First-principles data

With r²SCAN+rVV10, we obtain for orthorhombic In₅LiSe₈ [Pmma] a density of 5.56 g/cm³ and an energy of cohesion of 3.39 eV atom⁻¹. With DFT (r2SCAN), we obtain for rhombohedral V₆Sc₃C₈ [R3̄c] a density of 4.80 g/cm³, a decomposition energy (negative if stable) of 97 meV atom⁻¹, an energy of cohesion of 6.53 eV atom⁻¹ and a N(EF) of 0.28 per eV per atom. Calculations on filled skutterudite Fe₄LaSb₁₂ with DFT (r2SCAN) yield a density of 7.85 g/cm³, a decomposition energy (negative if stable) of 46 meV atom⁻¹, an energy of cohesion of 3.26 eV atom⁻¹ and a N(EF) of 0.23 per eV per atom. With r²SCAN+rVV10, we obtain for Na3InTe2 [Pn-3m] a density of 3.64 g/cm³, a decomposition energy (negative if stable) of 119 meV atom⁻¹, an energy of cohesion of 2.63 eV atom⁻¹ and a N(EF) of 0.07 per eV per atom. With DFT (r2SCAN), we obtain for tetragonal Si₃₉C₄₁ [P4̄2m] a density of 3.23 g/cm³, a decomposition energy (negative if stable) of 41 meV atom⁻¹ and an energy of cohesion of 6.43 eV atom⁻¹. Calculations on hexagonal CuTa₂N [P6₃/mmc] with DFT (r2SCAN) yield a density of 13.58 g/cm³, a decomposition energy (negative if stable) of 315 meV atom⁻¹, an energy of cohesion of 6.61 eV atom⁻¹ and a N(EF) of 0.39 per eV per atom. With r²SCAN+rVV10, we obtain for rhombohedral InLuS₂ [R3̄m] a density of 6.09 g/cm³, a decomposition energy (negative if stable) of 51 meV atom⁻¹ and an energy of cohesion of 4.93 eV atom⁻¹. Calculations on monoclinic Hf₂GeO₆ [C2/c] with DFT (r2SCAN) yield a density of 8.95 g/cm³, a decomposition energy (negative if stable) of 35 meV atom⁻¹ and an energy of cohesion of 6.86 eV atom⁻¹. With DFT (r2SCAN), we obtain for orthorhombic ThSc₄GeN₃ [Cmcm] a density of 6.06 g/cm³, an energy of cohesion of 6.13 eV atom⁻¹ and a N(EF) of 0.453 per eV per atom. With DFT (r2SCAN), we obtain for tetragonal WTa₃Sn₂MgLiO₁₆ [P4̄2₁m] a density of 7.50 g/cm³. With DFT (r2SCAN), we obtain for Heusler GaNbRu₂ [Fm3̄m] a density of 10.38 g/cm³, a decomposition energy (negative if stable) of -202 meV atom⁻¹, an energy of cohesion of 6.05 eV atom⁻¹ and a N(EF) of 0.04 per eV per atom. As measured, CaB2O4 (Pbcn) has a density of 2.7 g/cm³ (orthorhombic). With DFT (r2SCAN), we obtain for CaB2O4 [Pbcn] a density of 2.71 g/cm³, a decomposition energy (negative if stable) of 22 meV atom⁻¹ and an energy of cohesion of 6.60 eV atom⁻¹. Calculations on trigonal Nb₃TiO₄ [P3̄m1] with DFT (r2SCAN) yield a density of 7.52 g/cm³, a decomposition energy (negative if stable) of 505 meV atom⁻¹, an energy of cohesion of 6.29 eV atom⁻¹ and a N(EF) of 0.47 per eV per atom. Calculations on rhombohedral Sn₂₆Pd₂₇Ti₂₅ [R3] with DFT (r2SCAN) yield a density of 7.75 g/cm³ and a decomposition energy (negative if stable) of 30 meV atom⁻¹. With r²SCAN+D4, we obtain for Y2Te3 [C2/m] a density of 5.33 g/cm³ and a decomposition energy (negative if stable) of 57 meV atom⁻¹. Calculations on monoclinic AlGaLa₂O₆ [C2/m] with r²SCAN+U yield a density of 6.89 g/cm³.